cubic Ag [Fm-3m, #225], W impurity | PBEsol on r2SCAN geometries (remark: the same calculation in r2SCAN missed its lab check on differences between solutes) | equilibrium Ea for diffusion via vacancies, from the ground-state site 2.40 eV